First-principles data

amorphous InGaZnO4 (cooled at 3 K/ps), O atom (bonded to 2 Ga and 1 Zn; 3.11 Å from the defect) at an O vacancy (charge 0; the missing O was bonded to 1 Ga and 3 Zn; nearest metals Ga at 1.6 Å, Zn at 1.8 Å, Zn at 1.8 Å, Zn at 3.1 Å and Ga at 3.4 Å) by HSE06 on r²SCAN geometries (remark: such values missed their lab check; a learned potential made the glass; the sign means little, as η is near 1) => quadrupole coupling C_Q of ¹⁷O 5.34 MHz